crystal; case; theory; remark; result
amorphous InGaZnO_x (In/Ga/Zn molar ratio 3/2/1); "Zn atom (bonded to 4 O; 3.87 Å from the defect) at an O vacancy holding one H (charge -1; as H on metal; the missing O was bonded to 2 In and 1 Zn; nearest metals In at 2.0 Å, Zn at 2.3 Å, In at 2.5 Å, Ga at 2.8 Å and Ga at 3.4 Å)"; r2SCAN; "not checked against measurements; a learned potential made the glass; it may ionize in a larger cell; metals trap two of the electrons, and in HSE06 such forms are almost never as stable as charge +1; without the cell's charged background, about 0.2 eV higher per unit of positive charge; with the core hole its sign may differ"; "Zn 1s binding energy shift without final-state effects, relative to the Zn average in the defect-free film 0.61 eV; initial-state contribution to the Zn 1s binding energy shift, referenced to the same atom with no defect present 0.10 eV"
am-InGaZnO4; "Zn atom (bonded to 4 O; 3.55 Å from the defect) at an O vacancy holding one H (charge +1; as H on metal; the missing O was bonded to 1 Ga and 2 Zn; nearest metals Zn at 1.8 Å, Zn at 2.6 Å, Ga at 3.5 Å, Zn at 3.6 Å and Zn at 3.6 Å)"; r2SCAN; "not checked against measurements; a learned potential made the glass; includes a lasting rearrangement of the glass; without the cell's charged background, about 0.2 eV higher per unit of positive charge; with the core hole its sign may differ"; "Zn 1s binding energy shift without final-state effects, relative to the Zn average in the defect-free film 0.25 eV; initial-state contribution to the Zn 1s binding energy shift, referenced to the same atom with no defect present 0.05 eV"
amorphous InGaZnO_x (In/Ga/Zn molar ratio 3/1/2); "Zn atom (bonded to 4 O; 2.88 Å from the defect) at an O vacancy holding two H (charge +2; as one H on metal and a hydroxyl; the missing O was bonded to 4 In; nearest metals In at 2.0 Å, In at 2.2 Å, In at 2.3 Å, In at 2.5 Å and Ga at 3.5 Å)"; r2SCAN; "not checked against measurements; a learned potential made the glass; includes a lasting rearrangement of the glass; without the cell's charged background, about 0.2 eV higher per unit of positive charge; with the core hole its sign may differ"; "Zn 1s binding energy shift without final-state effects, relative to the Zn average in the defect-free film 0.70 eV; initial-state contribution to the Zn 1s binding energy shift, referenced to the same atom with no defect present 0.06 eV"
amorphous InGaZnO_x (In/Ga/Zn molar ratio 1/1/4); "Zn atom (bonded to 5 O; 4.00 Å from the defect) at an O vacancy holding one H (charge -1; as H on metal; the missing O was bonded to 4 Zn; nearest metals Zn at 1.9 Å, Zn at 2.1 Å, Zn at 2.1 Å, Zn at 2.8 Å and Zn at 3.0 Å)"; r2SCAN; "not checked against measurements; a learned potential made the glass; it may ionize in a larger cell; metals trap two of the electrons, and in HSE06 such forms are almost never as stable as charge +1; without the cell's charged background, about 0.2 eV higher per unit of positive charge; with the core hole its sign may differ"; "Zn 1s binding energy shift without final-state effects, relative to the Zn average in the defect-free film -0.22 eV; initial-state contribution to the Zn 1s binding energy shift, referenced to the same atom with no defect present -0.09 eV"
amorphous InGaZnO_x (In/Ga/Zn molar ratio 1/1/2); "Zn atom (neighbours O at 1.92, 1.94, 2.00 and 2.05 Å; nearest metal Zn at 2.90 Å), defect-free, melt-quenched sample 6"; r2SCAN; "not checked against measurements; a learned potential made the glass"; Zn 1s binding energy shift without final-state effects, relative to the Zn average in the defect-free film 0.12 eV
amorphous Ga-Zn mixed oxide with a molar Ga-to-Zn ratio of 1:5; "Zn atom (bonded to 4 O; 3.52 Å from the defect) at an O vacancy holding one H (charge -1; as H on metal; the missing O was bonded to 1 Ga and 3 Zn; nearest metals Zn at 1.4 Å, Zn at 1.9 Å, Zn at 2.0 Å, Ga at 2.3 Å and Zn at 3.3 Å)"; r2SCAN; "not checked against measurements; a learned potential made the glass; it may ionize in a larger cell; metals trap two of the electrons, and in HSE06 such forms are almost never as stable as charge +1; without the cell's charged background, about 0.2 eV higher per unit of positive charge; with the core hole its sign may differ"; "Zn 1s binding energy shift without final-state effects, relative to the Zn average in the defect-free film -0.06 eV; initial-state contribution to the Zn 1s binding energy shift, referenced to the same atom with no defect present 0.04 eV"
amorphous Ga-Zn mixed oxide with a molar Ga-to-Zn ratio of 1:2; "Zn atom (bonded to 4 O; 3.06 Å from the defect) at interstitial H (charge -1; as a hydroxyl; nearest metals Ga at 2.3 Å, Ga at 2.5 Å, Ga at 2.6 Å, Zn at 3.1 Å and Zn at 3.1 Å)"; r2SCAN; "not checked against measurements; a learned potential made the glass; metals trap two of the electrons, and in HSE06 such forms are almost never as stable as charge +1; without the cell's charged background, about 0.2 eV higher per unit of positive charge; with the core hole its sign may differ"; "Zn 1s binding energy shift without final-state effects, relative to the Zn average in the defect-free film 0.09 eV; initial-state contribution to the Zn 1s binding energy shift, referenced to the same atom with no defect present -0.61 eV"
amorphous In-Zn oxide (In:Zn = 1:3); "Zn atom (bonded to 4 O; 3.03 Å from the defect) at an O vacancy holding one H (charge +1; as H on metal; the missing O was bonded to 2 In and 2 Zn; nearest metals Zn at 1.8 Å, Zn at 2.3 Å, In at 2.5 Å, In at 2.6 Å and Zn at 2.8 Å)"; r2SCAN; "not checked against measurements; a learned potential made the glass; without the cell's charged background, about 0.2 eV higher per unit of positive charge; with the core hole its sign may differ"; "Zn 1s binding energy shift without final-state effects, relative to the Zn average in the defect-free film -0.23 eV; initial-state contribution to the Zn 1s binding energy shift, referenced to the same atom with no defect present -0.03 eV"